Ca8AuP5 in I-4, No. 82; DFT-r2SCAN; field gradient Vzz (Au): -3.02 ×10²¹ V/m²; field gradient's asymmetry (Au): 0.00; quadrupole coupling size (Au): 40.0 MHz; highest NQR line (Au): 20.0 MHz
ErIrSi in Pnma; DFT-r2SCAN; field gradient Vzz (Ir): -14.9 ×10²¹ V/m²; field gradient's asymmetry (Ir): 0.91; quadrupole coupling size (Ir): 295 MHz; highest NQR line (Ir): 166 MHz
Pt4Cu3Ga in P4/mmm, No. 123; DFT-r2SCAN; field gradient Vzz (Pt): 5.25 ×10²¹ V/m²; field gradient's asymmetry (Pt): 0.75
Zr2Rh3Au in P-3m1, No. 164; DFT-r2SCAN; field gradient Vzz (Au): -6.10 ×10²¹ V/m²; field gradient's asymmetry (Au): 0.00; quadrupole coupling size (Au): 80.7 MHz; highest NQR line (Au): 40.4 MHz
Ba3IrIn2 in C2/c, No. 15; DFT-r2SCAN; field gradient Vzz (Ir): -43.2 ×10²¹ V/m²; field gradient's asymmetry (Ir): 0.10; quadrupole coupling size (Ir): 852 MHz; highest NQR line (Ir): 427 MHz
LaMgAuSi2 in I-4m2, No. 119; DFT-r2SCAN; field gradient Vzz (Au): -3.17 ×10²¹ V/m²; field gradient's asymmetry (Au): 0.00; quadrupole coupling size (Au): 42.0 MHz; highest NQR line (Au): 21.0 MHz
Zr6RuPt in I4/mmm, No. 139; DFT-r2SCAN; field gradient Vzz (Pt): -7.64 ×10²¹ V/m²; field gradient's asymmetry (Pt): 0.00
Y2PdPt in Pmc2_1, No. 26; DFT-r2SCAN; field gradient Vzz (Pt): -17.5 ×10²¹ V/m²; field gradient's asymmetry (Pt): 0.70
PtAu2Sn4 in C2/m, No. 12; DFT-r2SCAN; field gradient Vzz (Pt): -3.25 ×10²¹ V/m²; field gradient's asymmetry (Pt): 0.09; field gradient Vzz (Au): -11.3 ×10²¹ V/m²; field gradient's asymmetry (Au): 0.31; quadrupole coupling size (Au): 149 MHz; highest NQR line (Au): 75.9 MHz
CsAuSiH6 in P1, No. 1; DFT-r2SCAN; field gradient Vzz (Au): -100 ×10²¹ V/m²; field gradient's asymmetry (Au): 0.03
Sc5Ir2In4 in Pbam, No. 55; DFT-r2SCAN; field gradient Vzz (Ir): 24.1 ×10²¹ V/m²; field gradient's asymmetry (Ir): 0.61; quadrupole coupling size (Ir): 476 MHz; highest NQR line (Ir): 252 MHz
MoFeNiPt in I-4m2, No. 119; DFT-r2SCAN; field gradient Vzz (Pt): -10.5 ×10²¹ V/m²; field gradient's asymmetry (Pt): 0.00
Ta6VOs in I4/mmm, No. 139; DFT-r2SCAN; field gradient Vzz (Os): -1.86 ×10²¹ V/m²; field gradient's asymmetry (Os): 0.00
Co2RhIr in P4mm; DFT-r2SCAN; field gradient Vzz (Rh): 0.08 ×10²¹ V/m²; field gradient Vzz (Ir): 4.58 ×10²¹ V/m²; field gradient's asymmetry (Ir): 0.00; quadrupole coupling size (Ir): 90.3 MHz; highest NQR line (Ir): 45.2 MHz
Y3Ir2PtSn3 in P-62m, No. 189; DFT-r2SCAN; field gradient Vzz (Ir): 42.9 ×10²¹ V/m²; field gradient's asymmetry (Ir): 0.00; quadrupole coupling size (Ir): 847 MHz; highest NQR line (Ir): 424 MHz
Rh4PtZn5 in P4/mmm; DFT-r2SCAN; field gradient Vzz (Pt): -3.75 ×10²¹ V/m²; field gradient's asymmetry (Pt): 0.00
PdAgAuSn2 in P4/nmm, No. 129; DFT-r2SCAN; field gradient Vzz (Au): -15.0 ×10²¹ V/m²; field gradient's asymmetry (Au): 0.00; quadrupole coupling size (Au): 198 MHz; highest NQR line (Au): 99.2 MHz
Ca3Ir2C in C2/c, No. 15; DFT-r2SCAN; field gradient Vzz (Ir): -42.1 ×10²¹ V/m²; field gradient's asymmetry (Ir): 0.30; quadrupole coupling size (Ir): 830 MHz; highest NQR line (Ir): 421 MHz
Y2Ni2Au in P4/mbm, No. 127; DFT-r2SCAN; field gradient Vzz (Au): 25.5 ×10²¹ V/m²; field gradient's asymmetry (Au): 0.00; quadrupole coupling size (Au): 338 MHz; highest NQR line (Au): 169 MHz
BaMgPtAl in R3m, No. 160; DFT-r2SCAN; field gradient Vzz (Pt): 15.6 ×10²¹ V/m²; field gradient's asymmetry (Pt): 0.00
NiRh3Pt4 in I4/mmm, No. 139; DFT-r2SCAN; field gradient Vzz (Pt): -1.60 ×10²¹ V/m²; field gradient's asymmetry (Pt): 0.97
ordered IrIn0.5Al0.5 in P4/mmm, No. 123; DFT-r2SCAN; field gradient Vzz (Ir): 10.6 ×10²¹ V/m²; field gradient's asymmetry (Ir): 0.00; quadrupole coupling size (Ir): 210 MHz; highest NQR line (Ir): 105 MHz
RbBiHgCl6 in P-31c; r²SCAN+rVV10; field gradient Vzz (Hg): -0.107 ×10²¹ V/m²; field gradient's asymmetry (Hg): 0.00; quadrupole coupling size (Hg): 0.998 MHz; highest NQR line (Hg): 0.499 MHz
La2PtCuSn4 in Amm2; DFT-r2SCAN; field gradient Vzz (Pt): 1.49 ×10²¹ V/m²; field gradient's asymmetry (Pt): 0.38; field gradient's asymmetry (Cu): 0.06
CuAuIn2S4 in Fmm2, No. 42; DFT-r2SCAN; field gradient Vzz (Au): -45.2 ×10²¹ V/m²; field gradient's asymmetry (Au): 0.39
LaPt2CuAl in I-4m2, No. 119; DFT-r2SCAN; field gradient Vzz (Pt): -21.2 ×10²¹ V/m²; field gradient's asymmetry (Pt): 0.21
Ti2Mn2Ir2GeSi in P-4m2, No. 115; DFT-r2SCAN; field gradient Vzz (Mn): -0.064 ×10²¹ V/m²; field gradient's asymmetry (Mn): 0.47; quadrupole coupling size (Mn): 0.510 MHz; highest NQR line (Mn): 0.147 MHz; field gradient Vzz (Ir): -2.89 ×10²¹ V/m²; field gradient's asymmetry (Ir): 0.74
Mg2FePt9 in P4/mmm, No. 123; DFT-r2SCAN; field gradient Vzz (Fe): -0.12 ×10²¹ V/m²
Rb2SrHgCl6 in P21/c; r²SCAN+rVV10; field gradient Vzz (Hg): -3.35 ×10²¹ V/m²; field gradient's asymmetry (Hg): 0.96; quadrupole coupling size (Hg): 31.4 MHz; highest NQR line (Hg): 17.9 MHz
SrAu4Sb in F-43m, No. 216; DFT-r2SCAN; field gradient Vzz (Au): -24.9 ×10²¹ V/m²; field gradient's asymmetry (Au): 0.00; quadrupole coupling size (Au): 329 MHz; highest NQR line (Au): 164 MHz
C16H6AuCuF10N2 in P1; r²SCAN+rVV10; field gradient Vzz (Au): -92.0 ×10²¹ V/m²; field gradient's asymmetry (Au): 0.06
Y3PdPt2InSn2 in Amm2, No. 38; DFT-r2SCAN; field gradient Vzz (Pt): 35.1 ×10²¹ V/m²; field gradient's asymmetry (Pt): 0.18